First-principles data

## V3Mn2Co (P4/mmm, No. 123), neutral Mn antisite on the Co site (Mn(Co)), simulation box of 24 atoms
r2SCAN results
remark: doubtful
DOS within ~0.4 eV of E_F: 0.767 states/eV per atom
spin polarization around the Fermi energy: 0.71 %
total spin moment m_s of the cell: 4.787 μ_B
maximum spin magnetic moment on a single atom: 2.549 μ_B

## La2BiO2 (I4/mmm), neutral Bi vacancy, 25-atom cell
LAK results
DOS within ~0.4 eV of E_F: 0.216 states/eV per atom